First-principles data

Compound  System  Functional  Remark  C 1s binding energy (referenced to the vacuum level of the adsorbate-free surface, calibrated to one measured line) [eV]
α-cristobalite SiO2(101) with 4.9 single silanols per nm²  C atom (in C2F4; bonded to 2 F and C, and to Si of the surface) of reacted C2F4 (turned into C2HF4O (with OH from the slab, on Si)), coverage 0.61 per nm²  HSE06 ΔSCF on r²SCAN+rVV10 geometries  its lab check passed, but had no case like this; other products may be lower  295.02